Computed values

formula & space group & method & E$_{f}$ [eV/atom] \\
\hline
ZrNi$_{4}$Si$_{3}$ & P4/mmm, no. 123 & r2SCAN & -0.66 \\
AlCrO2(OH)2 & Pc & PBE & -1.94 \\
Ba2BiH & Pnma & r2SCAN+rVV10 & -1.03 \\
P$_{3}$N$_{5}$H$_{4}$Br$_{6}$ & Cm, no. 8 & r2SCAN+D4 & -0.38 \\
VWB$_{4}$ & P6$_{3}$mc, no. 186 & r2SCAN & -0.54 \\
FeHPO$_{3}$ & Pnma, no. 62 & HSE06 & -1.68 \\
LaNiP & P$\bar{6}$m2, no. 187 & r2SCAN & -1.26 \\
EuRhO3 & Pnma & r2SCAN & -2.10 \\